1. FeMoSi (Pnma): r²SCAN (remark: the crystal is unstable) energy released in the reaction with solid sulfur 1.36 eV per S atom
2. Cu5Pd3 (Cmmm): r²SCAN (remark: the crystal is unstable) energy released in the reaction with solid sulfur 0.81 eV per S atom
3. CoFe5Ga2 (Pbam): r²SCAN (remark: the crystal is unstable) energy released in the reaction with solid sulfur 1.843 eV per S atom
4. Fe2Ni3 (C2/m): r²SCAN (remark: the crystal is unstable) energy released in the reaction with solid sulfur 1.25 eV per S atom